First-principles data

A vanadium atom occupying a Pt lattice site in fluorite-type Sn2Pt in Fm-3m (substitution level 1/8) was studied in DFT (LDA), where its DOS within ~0.4 eV of EF equals 0.405 states/eV per atom, its DOS spin polarization near EF equals 7.61 %, its total spin magnetic moment of the cell equals 1.836 μB and its largest local magnetic moment (spin contribution) equals 1.383 μB.
Al3Ir4Hf in P4/mmm was studied in MS0, where its DOS within ~0.4 eV of EF equals 0.270 states/eV per atom.
Pt3S2Se2Te2 in P3m1 was studied in r²SCAN+D3(BJ), where its DOS within ~0.4 eV of EF equals 0.258 states/eV per atom.
A neutral Nb vacancy defect (Vac(Nb)) (site 1 of 2) in TiNb2Ta3C6 in P1 (simulation box of 24 atoms) was studied in DFT-HSE06, where its DOS within ~0.4 eV of EF equals 0.211 states/eV per atom.
TiF3 in Pm-3m was studied in TM, where its DOS within ~0.4 eV of EF equals 0.549 states/eV per atom, its DOS spin polarization near EF equals 98.07 % and its largest local magnetic moment (spin contribution) equals 0.914 μB.
A Ge atom occupying a Zn lattice site (Ge(Zn)) in V2ZnO4 in I41/amd (substitution level 1/4) was studied in DFT-PBEsol (remark: not the ground state), where its DOS within ~0.4 eV of EF equals 0.616 states/eV per atom, its DOS spin polarization near EF equals 76.19 %, its total spin magnetic moment of the cell equals 15.57 μB and its largest local magnetic moment (spin contribution) equals 1.568 μB.
Within DFT-HSE06, an Au atom occupying a Mg lattice site (Au(Mg)) (site 3 of 3) in Sn3Mg4Ba2Ge in C222 (substitution level 1/12) is found to have a DOS within ~0.4 eV of EF of 0.262 states/eV per atom.
A neutral Si vacancy defect (Vac(Si)) in GaPt4Si in P4/mmm (simulation box of 24 atoms) was studied in DFT-PBEsol, where its DOS within ~0.4 eV of EF equals 0.334 states/eV per atom.
Within r²SCAN+rVV10, a Zn atom occupying a Ge lattice site (Zn(Ge)) in Fe13Ge3 in Pm-3m (substitution level 1/6) is found to have a DOS within ~0.4 eV of EF of 0.610 states/eV per atom, a DOS spin polarization near EF of -42.74 %, a total spin magnetic moment of the cell of 66.54 μB and a largest local magnetic moment (spin contribution) of 2.843 μB.
Within DFT-HSE06, a neutral Zn vacancy defect (Vac(Zn)) in Zn2AuRu in P4/mmm (simulation box of 32 atoms) is found to have a DOS within ~0.4 eV of EF of 0.337 states/eV per atom.
A Zr atom occupying a Ti lattice site (Zr(Ti)) in AlPtRuTi in P4mm (substitution level 1/8) was studied in DFT-PBEsol, where its DOS within ~0.4 eV of EF equals 0.581 states/eV per atom.
A neutral F vacancy defect (Vac(F)) in TaCs2F2Br4 in C2/m (simulation box of 36 atoms) was studied in vdW-DF2, where its DOS within ~0.4 eV of EF equals 0.392 states/eV per atom.
An atomically thin sheet of TlRuOCl4 was studied in DFT-HSE06, where its DOS within ~0.4 eV of EF equals 0.317 states/eV per atom.
Within DFT-PBEsol, ScZrRh2 in P4/mmm is found to have a DOS within ~0.4 eV of EF of 0.745 states/eV per atom.
Within DFT-r2SCAN, the neutral H interstitial (H(i)) in NbHf4CN4 in R3m (simulation box of 30 atoms) is found to have a DOS within ~0.4 eV of EF of 0.288 states/eV per atom.
Within DFT-HSE06, B8 AlAs (remark: doubtful) is found to have a DOS within ~0.4 eV of EF of 0.183 states/eV per atom.
Within HSE12, a neutral Ni vacancy defect (Vac(Ni)) (site 2 of 3) in Ni5Ir3 in Cmmm (simulation box of 32 atoms) is found to have a DOS within ~0.4 eV of EF of 0.655 states/eV per atom.
Within DFT-PBEsol, AgCd3Ca4 in Im-3m is found to have a DOS within ~0.4 eV of EF of 0.693 states/eV per atom, an isotropic shear modulus μ (Hill approximation) of 17.70 GPa, a Hill Young's modulus EH of 45.86 GPa, a Γ-point frequency of the computational cell's topmost phonon branch of 191.0 cm-1, a ΔE_mix vs. Pm-3m CaAg and Pm-3m CaCd of 12.64 meV/atom and a VRH Poisson's ratio of 0.295.
A neutral Y-on-Nb antisite defect (Y(Nb)) in Nb2Y2C3 in P-1 (simulation box of 35 atoms) was studied in HISS, where its DOS within ~0.4 eV of EF equals 0.288 states/eV per atom.
Within DFT-PBEsol, the neutral He interstitial (He(i)) in SnGa3Pt4Ba2 in P-4m2 (simulation box of 30 atoms) is found to have a DOS within ~0.4 eV of EF of 0.475 states/eV per atom.
GaTi3C in C2/m was studied in DFT-HSE06, where its DOS within ~0.4 eV of EF equals 0.480 states/eV per atom.
A Ga atom occupying a Ge lattice site (Ga(Ge)) (site 2 of 3) in AlCu3Ca2Ge4 in P-4m2 (25% Ga doping) was studied in PBEsol+D3(BJ), where its DOS within ~0.4 eV of EF equals 0.277 states/eV per atom.
A P atom occupying an O lattice site (P(O)) (next to 2 Ca and 3 Ti) in Ti2CaO4 in Cmcm (substitution level 1/24) was studied in SOGGA, where its DOS within ~0.4 eV of EF equals 0.431 states/eV per atom.
An Au atom occupying a Nb lattice site (Au(Nb)) in D022 Al3Nb (substitution level 1/9) was studied in DFT-r2SCAN, where its DOS within ~0.4 eV of EF equals 0.196 states/eV per atom.
Within r²SCAN+rVV10, a Mo atom occupying a W lattice site (Mo(W)) (3-fold site) in AlWNb2C2 in P3m1 (substitution level 1/8) (remark: doubtful: the cells may differ in a second way, such as a distortion that only some of them made, so their differences needn't come from the stated change) is found to have a DOS within ~0.4 eV of EF of 0.386 states/eV per atom.
Within HSE12s, an In atom occupying an Au lattice site (In(Au)) in AgAu2Sr5 in Fmmm (substitution level 1/8) is found to have a DOS within ~0.4 eV of EF of 0.631 states/eV per atom.
Ni2UP2 in I4/mmm was studied in DFT-HSE06, where its DOS within ~0.4 eV of EF equals 0.352 states/eV per atom, its DOS spin polarization near EF equals 16.71 % and its largest local magnetic moment (spin contribution) equals 2.035 μB.
Within DFT-HSE06, a neutral Hf vacancy defect (Vac(Hf)) in Ti2ZrHfAs2 in I4mm (simulation box of 30 atoms) is found to have a DOS within ~0.4 eV of EF of 0.502 states/eV per atom.
Al substituting for Fe in Fe4Co5 in I4/mmm (1 in 12) was studied in DFT-r2SCAN, where its DOS within ~0.4 eV of EF equals 0.562 states/eV per atom, its DOS spin polarization near EF equals -51.31 %, its total spin magnetic moment of the cell equals 58.81 μB and its largest local magnetic moment (spin contribution) equals 2.979 μB.
Within AM05, In3Sc10Sb3 in P-62m is found to have a DOS within ~0.4 eV of EF of 0.857 states/eV per atom.
A neutral Ag vacancy defect (Vac(Ag)) (6-fold site) in Al7Ag4Ca3 in P-1 (simulation box of 28 atoms) was studied in rMS-RPBEl, where its DOS within ~0.4 eV of EF equals 0.378 states/eV per atom.
Within DFT-r2SCAN, a neutral In vacancy defect (Vac(In)) (site 3 of 5) in AlIn7Ba2 in P-4m2 (simulation box of 30 atoms) is found to have a DOS within ~0.4 eV of EF of 0.326 states/eV per atom.